## Tl₃PS₄ (space group Pnma, orthorhombic)
PBE results
computed least direct gap: 2.33 eV
experiment: band gap = 2.0 eV (from S K emission and absorption edges, error 0.2 eV, X-ray emission and absorption)